crystal	system	functional	remark	weakest principal component of the scandium-45 hyperfine interaction [MHz]	⁴⁵Sc A-tensor principal component of intermediate magnitude [MHz]	largest-magnitude principal ⁴⁵Sc HFCC [MHz]	core-polarization contribution to the ⁴⁵Sc isotropic hyperfine coupling constant [MHz]
beta-Si₃N₄	Sc incorporated on the Si sublattice (ScSi), charge 0, spin 1/2, about Cs symmetry, nucleus: Sc with 4 N at 1.97 to 2.06 Å, part of the defect, 2.06 Å from the atom with the most spin	DFT-HSE06	transition-metal guests' couplings missed their lab check	-13.7	-20.8	-22.4	0.82
2H-AlN	Sc–N complex (Sc_Al–Nᵢ), charge +2, spin 1/2, about Cs symmetry, nucleus: Sc with 6 N at 2.00 to 2.34 Å, part of the defect, 2.33 Å from the atom with the most spin	DFT-HSE06	transition-metal guests' couplings missed their lab check	-11.9	-14.8	-16.6	-1.64